Task: estimate the GGA-PBEsol result for monoclinic Pt₅Yb (Cm).
Answer: mean atomic volume 17 Å^3/atom

Q: What does SevenNet-0 (machine-learned potential) give for monoclinic Pd₂La₈Se₂S₃O (C2/m) (at 1.5 GPa)?
A: The mean atomic volume is 26 Å^3/atom.

Q: What does PET-OMat-S (machine-learned potential) give for trigonal Cu₅In₄Co (P3m1)?
A: The mean atomic volume is 17 Å^3/atom.

Task: estimate the r²SCAN result for CuS2O7 (P-1).
Answer: mean atomic volume 14 Å^3/atom

Task: estimate the PET-OMAD-S (machine-learned potential) result for monoclinic InBiSb₂Te₆ (C2) (Imm2 order with 42% unlike pairs) (remark: doubtful).
Answer: mean atomic volume 31 Å^3/atom

Q: What does GGA-PBEsol give for Mn2Fe5Pd (P4mm)?
A: The mean atomic volume is 12 Å^3/atom.

Q: What does r²SCAN give for hexagonal Cu₇Rh (P6̄m2) (at 10 GPa)?
A: The mean atomic volume is 12 Å^3/atom.

Q: What does HSE give for tetragonal Y₂Sr₂O₄IBr (P4mm)?
A: The mean atomic volume is 22 Å^3/atom.

Task: estimate the GGA-PBEsol result for tetragonal AgZrHf (P4/nmm).
Answer: mean atomic volume 20 Å^3/atom

Q: What does GGA-PBEsol give for rhombohedral NiCoSe₃ (R3̄)?
A: The mean atomic volume is 16 Å^3/atom.

Task: estimate the MACE-MPA-0 (machine-learned potential) result for tetragonal Ba₄PBiO (I4mm).
Answer: mean atomic volume 36 Å^3/atom

Task: estimate the r²SCAN result for monoclinic VTaZnO₆ (Cm).
Answer: mean atomic volume 12 Å^3/atom